DFT results

compound, symmetry, case, theory, remark, result
hcp Re, P63/mmc, "(10-11) top surface, current in that plane and perpendicular to [-12-10], single crystal with fully diffuse surfaces", PBEsol + a Boltzmann size-effect model, the lattice has imaginary phonons at 295 K in one or more functionals, "ρ_film (5 nm, 295 K) 15.6 micro-ohm cm; ρ_film (10 nm, 295 K) 13.0 micro-ohm cm; ρ_film (20 nm, 295 K) 11.8 micro-ohm cm"
a single Cu adatom on Ru(0001) with a quarter monolayer of N, -, -, r²SCAN+rVV10, not checked against measurements; the slab's magnetism may be an artefact; the added element's arrangement is assumed, minimum activation energy for surface diffusion by hopping 0.153 eV
O interstitial near the SiO2/Si3N4 interface, -, "depth of 1.9 Å in amorphous SiO2 from interface 1, 2 Si neighbor(s) in charge state +2, 2 Si neighbor(s) in charge state -2", HISS, one site in one model; includes a wider rearrangement of the stack; the defect moves or rebonds away from this site; the same calculation in HSE06 missed its lab check, "E_t − E_v (0/-2), a-Si3N4 2.94 eV"
W(110)/amorphous Al2O3/W(110) MIM structure, -, interface ID: 2, LAK, one small model of the interface; the same calculation in HSE06 failed its lab check, Φ_Bn = E_C(oxide) − E_F(metal) 1.17 eV
AlSb, -, "point defect C_Sb, defects of charge -1 at 1×10²⁰ cm⁻³, 300 K, single-mode relaxation time approximation, no scattering by free electrons or holes", r²SCAN + T-matrix and Boltzmann transport, this method missed its lab check on dopants that give free carriers; the defect's scattering is probably a little low, ν at 50% cumulative κ_L 1.1 THz; cutoff phonon mean free path for 50% accumulation of κ_lat 610 nm
gaseous TiCl4(NH3)⁺, -, "doublet, cation of: amminetetrachlorotitanium", ωB97X-D3(BJ), -, maximum Hirshfeld net spin (α − β) at any one chlorine centre 0.52; NH3 Hirshfeld spin population 0.00
substitutional N on the O site in amorphous Ga-Zn-O (Ga:Zn = 5:1), -, "O site with O–Ga bonds of 1.84, 1.92 and 1.96 Å before defect formation, ε_F at the CBM, μ = ½E(N2) and ½E(O2)", HSE06, "a learned potential made the glass; not checked against measurements, and a related check on crystals missed; a single hole may be bound too weakly; one site in one model", energy of formation for charge state 0 4.72 eV
Cu, Fm-3m, "Al_Cu-B_i pair, 108 atoms in the defect-free supercell", RPBE on rescaled r²SCAN geometries, not checked against measurements; the lone B has another site of nearly the same energy; may not be converged with the k-mesh, binding energy of the lowest-energy configuration found (positive = attractive) 0.021 eV
amorphous Ga-Zn-O with Ga:Zn = 1:5, -, "Zn atom (neighbours O at 1.96, 1.99, 2.00 and 2.02 Å; nearest metal Ga at 2.94 Å; 4.1 Å from the defect) at interstitial H (charge 0; as H on metal; nearest metals Zn at 1.7 Å, Zn at 1.7 Å, Zn at 2.4 Å, Ga at 3.0 Å and Ga at 3.3 Å)", LAK on r²SCAN geometries, a learned potential made the glass; this form is never the stable one in HSE06, local s spin magnetization inside the PAW sphere -0.002 electrons; p-orbital spin population in the atom's PAW sphere 0.000 electrons; local d spin magnetization in the PAW sphere 0.007 electrons
reaction Ir(C2H4)2(acac)* → Ir(C2H4)(acac)* + C2H4* on Ir(111), -, acac: acetylacetonate, harmonic transition-state theory on r²SCAN+rVV10//rev-vdW-DF2, the same calculation in rev-vdW-DF2 missed its lab check on barriers; it probably has a faster way to split; DFT didn't follow the whole path, "200 °C forward rate constant, log10(k/s⁻¹) 9.0; 300 °C forward rate constant, log10(k/s⁻¹) 9.6; 400 °C forward rate constant, log10(k/s⁻¹) 10.1; common logarithm of the rate constant of the back reaction in s⁻¹ per site, at 300 °C and unit coverages 1.1; log10 of the reaction probability per incident gas molecule at 300 °C 0.0"
gaseous Co(NH2)2⁺, -, "quintet, cation of: diamidocobalt", B2GP-PLYP-D3(BJ)//ωB97X-D3(BJ), "the triplet is spin-contaminated, so the true gap may differ much", electronic energy of the S = 1 state relative to the S = 2 state 0.65 eV
La2PBr2, P-3m1, r²SCAN geometry, r²SCAN, "without dispersion, so weakly bound layers or chains may lie too far apart", ballistic conductance per unit area across the (0001) plane 0.0263 ×10¹⁵ S/m²; ballistic conductance per unit area across the (10-10) plane 0.275 ×10¹⁵ S/m²; ballistic conductance per unit area across the (11-20) plane 0.277 ×10¹⁵ S/m²; ballistic conductance per unit area across the (10-11) plane 0.259 ×10¹⁵ S/m²
the gas-phase insertion In(CH3)3 + SiF2 → In(SiF2CH3)(CH3)2, -, -, ωB97X-D3(BJ), -, S(products) − S(reactants) at 298 K and 1 bar -157.8 J/(mol K); ZPE contribution to the enthalpy of reaction 9.9 kJ mol⁻¹
gas-phase dissociative ionization e⁻ + SnMe3(CH2Ph) → SnMe2(CH2Ph)⁺ + CH3 + 2 e⁻, -, -, PBE0-D3(BJ)//ωB97X-D3(BJ), not checked against measurements, thermochemical threshold at 0 K 8.87 eV
AlN, -, "point defect N_i, charge +2, spin 1/2, about C1 symmetry, nucleus: Al with 4 N at 1.82 to 1.99 Å, 2.54 Å from the atom with the most spin", r²SCAN on HSE06 geometries, the isotropic part lacks core polarization, isotropic component of the aluminum-27 hyperfine interaction 38.0 MHz; axial hyperfine coupling constant b of ²⁷Al with A∥ = a + 2b 5.73 MHz
Si, -, "Sb_Si-Se_Si complex, charge +1, atom: Sb with 3 Si at 2.55 Å, part of the defect", HSE06 ΔSCF on r²SCAN geometries, "such values missed their lab check, which had only other elements; one k-point can split like atoms by about 0.3 eV", Sb 3d XPS chemical shift vs. Sb on the Si site (q = +1) -0.97 eV
β-Si3N4, P6_3/m, "Ge_Si-Vac_N complex, 3-coordinate N site, mean N–Si bond length 1.73 Å, spin-only moments 0 μB (charge +1) and 1 μB (charge 0), charge +1 in a higher-lying local minimum", HSE06 + one-dimensional multiphonon theory, "from an extrapolated curve; other routes probably dominate; depends on where the coupling is taken; such values missed their lab check badly, and real capture can be far faster", "direct multiphonon electron capture cross-section at 300 K, charge state +1 1.1e-22 cm²; direct multiphonon electron capture cross-section at 150 K, charge state +1 2.6e-23 cm²; direct multiphonon electron capture cross-section at 450 K, charge state +1 8e-22 cm²; direct multiphonon electron capture coefficient at 300 K for the defect in charge state +1 1.5e-15 cm³/s; activation energy of the electron capture cross-section near 300 K, charge state +1 0.10 eV"
Si(110) surface covered with SiO2, -, "Si dangling bond (backed by three Si, a centre of the Pb family) near the interface, 0.8 Å into the Si from interface 2, total charge 0, reaction: Si• + H2 → Si-H + H", HSE06, "one path at one site in one model; the released atom ends up bonded, not free; this method missed its lab check", "energy change from the isolated neutral dangling bond and gaseous H2 to the initial state 0.23 eV; transition-state energy relative to the isolated neutral dangling bond and gas-phase H2 1.24 eV; relative energy of the final state (zero: separated neutral dangling bond and H2 gas molecule) 0.89 eV; reaction energy referenced to isolated reactants, with the products fully separated 1.23 eV"
amorphous Ta2O5 with 4.7 OH per nm², -, "(cyclopentadienyl)trimethoxohafnium adsorbed, 1.27 nm² cell", transition-state theory on optB88-vdW//r²SCAN+rVV10, not checked against measurements; includes a rearrangement of the surface; one patch of a glass that a learned potential made; the slab has a lower form, "E_a(molecular desorption, 250 °C) in the Arrhenius rate law 2.03 eV; 150 °C rate constant for desorption as the intact molecule, as log10(k/s⁻¹) 0.3; 250 °C rate constant for desorption as the intact molecule, as log10(k/s⁻¹) 4.9; 350 °C rate constant for desorption as the intact molecule, as log10(k/s⁻¹) 8.1; 450 °C rate constant for desorption as the intact molecule, as log10(k/s⁻¹) 10.3"
PtCl(CO)2* on Si-terminated PtSi(011) (setting with b < a < c), -, -, RPBE//rev-vdW-DF2, "the same calculation in rev-vdW-DF2 missed its lab check; a bond is so stretched that an adsorbate may be little more than its pieces; some starts fell apart, so it may be short-lived", "formation energy E_f with respect to solid platinum and gaseous CH4, H2O, HCl and H2 3.60 eV"
"isolated Ni atom on pristine Pnma-NiSi(010) (b < a, c)", -, surface reactions not excluded, r²SCAN+rVV10, "this method missed its lab check; may include a change of the surface itself; it reacts with the surface, and a lower structure may well be missing; the thin slab distorts; the surface is metastable, as it has a lower form", "atomic binding energy to the surface, referenced to the atom in vacuum (positive if bound) 5.39 eV"
chain-C6(ad) → CCCC(ad) + C2(ad) on the Al termination of RuAl(100), -, chain-C6: a chain of bare carbon atoms, optB88-vdW//rev-vdW-DF2, the same calculation in rev-vdW-DF2 missed its lab check, "E_TS − E_IS, with the adsorbed reactant as initial state 1.58 eV"
baddeleyite (ZrO2), -, "Cl_O-F_i complex, charge 0, on the O site with 3 Zr at 2.05 to 2.16 Å, atom: Cl with 4 Zr at 2.48 to 2.90 Å, 1 F at 2.54 Å and 9 O at 2.55 to 3.02 Å, part of the defect", r²SCAN ΔSCF, "such values missed their lab check, which had only other elements", Cl 2p XPS chemical shift vs. Cl on the O site (q = +1) -0.51 eV; initial-state contribution to the Cl 2p core-level shift relative to substitutional Cl on the O site in charge state +1 -0.45 eV; final-state screening term in ΔE_B(Cl 2p) relative to Cl_O(q = +1) -0.06 eV
monoclinic HfO2, P2_1/c, "point defect B_O, substitutional on Wyckoff letter e (multiplicity 4), CN(Hf) = 3, CN(O) = 1, overall mean neighbour distance 2.19 Å", r²SCAN, -, "net atomic charge of B from Bader analysis, defect charge state -3 -1.82 e"
gaseous GaH(NEtMe), -, name: (ethylmethylamido)hydridogallium, B2GP-PLYP-D3(BJ)//ωB97X-D3(BJ), not checked against measurements, vertical ionisation energy (VIE) 7.51 eV; adiabatic ionization energy 6.25 eV; vertical electron affinity 0.66 eV; adiabatic electron affinity EA_ad 1.25 eV; vertical detachment energy of the anion 1.61 eV
amorphous oxide with a metal composition of In:Ga:Zn = 4:2:3, -, "O atom (neighbours Ga at 1.82 Å (which has 4 O), Zn at 1.99 Å (5 O), In at 2.08 Å (6 O); 3.38 Å from the defect) at an O vacancy (charge 0; the missing O was bonded to 1 In and 2 Ga; nearest metals Ga at 1.5 Å, In at 1.7 Å, Ga at 2.9 Å, In at 3.0 Å and Zn at 3.2 Å), 1 eV smearing, energy calibration from the experimental ZnO peak position", r²SCAN with a full core hole, such values missed their lab check; a learned potential made the glass, leading-edge position of the O K-edge XAS at σ_abs = 0.25 Mb 531.92 eV; O K-edge absorption centroid position in the 528–548 eV window 538.72 eV; energy of the 1st of 3 peaks in the oxygen K-edge X-ray absorption spectrum 533.8 eV; photon energy of O K-edge absorption peak 2 of 3 538.5 eV; energy of the 3rd of 3 absorption maxima at the oxygen K edge 540.8 eV
Ta, Im-3m, "in biaxial tension in (111), equal strains in the plane, free along its normal", RPBE, not checked against measurements; in r2SCAN an instability sets in before the peak, first-peak true stress of the perfect crystal in biaxial tension 32.2 GPa; engineering strain at the ideal biaxial strength 24 %
"one Co adatom on free-standing graphene with a V2(H)4 divacancy, i.e. one H bonded to each of the 4 rim atoms", -, -, HSE06+rVV10 on r²SCAN+rVV10 geometries, not checked against measurements; assumes that the spin changes freely, activation energy for penetration of the sheet from its lowest-energy site 1.18 eV
amorphous oxide with a metal composition of In:Ga:Zn = 1:3:2, -, "O atom (bonded to 1 In, 1 Ga and 1 Zn at 1.82 to 2.17 Å), quenched, defect-free, sample ID 2", HSE06 on r²SCAN geometries, such values missed their lab check; a learned potential made the glass, ¹⁷O NMR quadrupolar coupling parameter C_Q 5.19 MHz
MgO, Fm-3m, "S on O's site, in its lowest form at each charge", DD-r²SCAN, the supercell may bias an open shell's anisotropy; not checked against measurements, "(dE_f/dε_∥)_min over orientations, (001) biaxial strain, tension positive, q = +1, E_F = E_VBM -253 meV/%; biaxial strain coefficient of the defect formation energy ((001) plane, tensile positive), highest value over all orientations, charge state +1, Fermi energy at the valence-band edge -248 meV/%; minimum ∂E_form/∂ε over orientations, uniaxial tension along [110] with lateral relaxation, charge state +1, Fermi level at E_v -170 meV/%; formation energy change per unit tensile strain under [110] uniaxial stress, highest value over orientations, q = +1, E_F at the valence band maximum -62 meV/%"
rutile cell of 16 TiO2 formula units with 4 Ti replaced with Al and 2 O atoms removed, -, "lowest-energy configuration found, zero stress, space group C2/m, axes of the ideal rutile cell with a ≤ b", PBEsol, the same calculation in r2SCAN+rVV10 missed its lab check; undoped rutile TiO2 comes out much too soft, frequency of the soft mode polarized along a 268 cm⁻¹; soft phonon frequency for polarization along b 211 cm⁻¹; soft-mode wavenumber along c 165 cm⁻¹; fraction of the a-axis ionic permittivity due to the soft mode 0.18; ratio of the soft-mode dielectric strength to the ionic permittivity along b 0.11; Δε_soft/ε_ion along c 0.24
amorphous SiN:H containing 20 at.% hydrogen (modeled as Si44N62H26), -, "reaction Si-H + HF → Si-F + H2 of one molecule with one Si-H bond, at one typical bond of length 1.47 Å, where the Si under attack is bound to H at 1.47 Å and three N at 1.72, 1.75 and 1.85 Å, and the departing H to 1 Si", PBE0-D3(BJ) on r²SCAN+rVV10 geometries, not checked against measurements; the glass is a bond-switching model; other bonds change too, energy of the unreacted molecule adjacent to the bond vs. the isolated molecule and guest-free glass -0.10 eV